First-principles data

AuInSe2 (space group R3m), (11-20) surface, 8.6 Å film by PBE (remark: doubtful: it includes the strain energy of another functional's geometry) -> specific surface energy 0.06 J m-2
ordered In0.8Al0.2Sb (space group #8), (010)-oriented surface, film thickness 4.6 Å by PBEsol -> specific surface energy 0.40 J m-2
Cd2SeTe (space group Pmn21), (100) surface, 6.7 Å film by PET-OMat-S (machine-learned potential) -> specific surface energy 0.20 J m-2
monoclinic disilver carbonate, (001)-oriented surface, film thickness 9.8 Å by PBEsol -> specific surface energy 0.34 J m-2
TiSiN2O (space group Cc), (010) surface, 11.6 Å film by r2SCAN (remark: doubtful: it includes the strain energy of another functional's geometry) -> specific surface energy 1.66 J m-2
rock-salt scandium(III) nitride (space group #225), (001)-oriented surface, film thickness 18.0 Å by LDA (VWN) (remark: doubtful: it includes the strain energy of another functional's geometry) -> specific surface energy 1.53 J m-2
Fe3Co (space group #51), (100)-oriented surface, film thickness 5.9 Å by EAM (force field) -> specific surface energy 1.60 J m-2
RhCo (space group #166), (10-10)-oriented surface, film thickness 5.3 Å by r2SCAN (remark: doubtful: it includes the strain energy of another functional's geometry) -> specific surface energy 2.31 J m-2
beta-trigermanium tetranitride (space group #176), (0001)-oriented surface, film thickness 7.7 Å by PET-OMat-S (machine-learned potential) -> specific surface energy 1.95 J m-2
FeSi-type PtAl, (001)-oriented surface, film thickness 7.4 Å by r2SCAN (remark: doubtful: it includes the strain energy of another functional's geometry) -> specific surface energy 1.54 J m-2
YAlO3 (space group R-3c), (11-20) surface, 8.0 Å film by PBE -> specific surface energy 1.21 J m-2
ordered Ga0.5Al0.5N (space group #156), (11-20)-oriented surface, film thickness 7.9 Å by r2SCAN+rVV10 (remark: doubtful: it includes the strain energy of another functional's geometry) -> specific surface energy 2.38 J m-2
copper (space group #225), (001)-oriented surface, film thickness 14.3 Å by r2SCAN+rVV10 -> specific surface energy 2.06 J m-2; vs experiment: Cu (Fm-3m): mean surface energy 1.78 J/m²
yttrium orthotantalate (space group #13), (010)-oriented surface, film thickness 10.7 Å by LDA -> specific surface energy 0.95 J m-2
TiVO4 (space group #119), (100)-oriented surface, film thickness 3.7 Å by PBE (remark: doubtful: it includes the strain energy of another functional's geometry) -> specific surface energy 0.45 J m-2
GeSi2C2Sn (space group #8), (010)-oriented surface, film thickness 6.9 Å by r2SCAN (remark: doubtful: it includes the strain energy of another functional's geometry) -> specific surface energy 1.32 J m-2